r2SCAN run on CaAgTe2 in P21/c finished: magnetic moment = 0.00 μ_B/atom
r2SCAN run on CaTi5Ag in P6/mmm finished: magnetic moment = 0.00 μ_B/atom
r2SCAN run on LuGaO in P-3 finished: magnetic moment = 0.00 μ_B/atom
r2SCAN run on Zr6AlGe in P-4 (remark: the magnetic order is undecided) finished: magnetic moment = 0.07 μ_B/atom
r2SCAN run on Co2IrSb in I-4m2 finished: magnetic moment = 0.61 μ_B/atom
r²SCAN+rVV10 run on MgAuScSiS4 in C2/m finished: magnetic moment = 0.00 μ_B/atom
r²SCAN+rVV10 run on NiFeAl2S5 in Cm finished: magnetic moment = 0.00 μ_B/atom
r2SCAN run on LaNbO3 in Pma2 finished: magnetic moment = 0.00 μ_B/atom
r²SCAN+U run on NbV2O6 in Pc finished: magnetic moment = 0.33 μ_B/atom
r²SCAN+U run on CaNiMoO4(O2) in P-1 finished: magnetic moment = 0.00 μ_B/atom
r2SCAN run on BaAlRhO4 in P2/c finished: magnetic moment = 0.00 μ_B/atom
r2SCAN run on CuNbO4 in P21/c finished: magnetic moment = 0.00 μ_B/atom
r2SCAN run on In2Cr2O7 in Cc finished: magnetic moment = 0.36 μ_B/atom
r2SCAN run on Ti3GaO in Cmcm finished: magnetic moment = 0.00 μ_B/atom
r2SCAN run on Sr9Mo7O24 in R-3 finished: magnetic moment = 0.10 μ_B/atom
r2SCAN run on Cr2NiIr3 in P-62m finished: magnetic moment = 0.00 μ_B/atom
r2SCAN run on Ba2HfIrO6 in P63/mmc finished: magnetic moment = 0.00 μ_B/atom
r²SCAN+rVV10 run on AgHf2Se4 in C2/c finished: magnetic moment = 0.00 μ_B/atom
r2SCAN run on Co3WN5 in P3m1 finished: magnetic moment = 0.00 μ_B/atom
r2SCAN run on BaCuRuO5 in P42/mmc finished: magnetic moment = 0.00 μ_B/atom
r2SCAN run on Na2MgMn2P2H2 in I4/mmm finished: magnetic moment = 0.00 μ_B/atom
PBEsol run on HfFeCoH3 in C2 finished: magnetic moment = 0.00 μ_B/atom
r2SCAN run on RuIr11 in P-3m1 finished: magnetic moment = 0.00 μ_B/atom
r²SCAN+U run on LiYCu2As2 in P-3m1 finished: magnetic moment = 0.00 μ_B/atom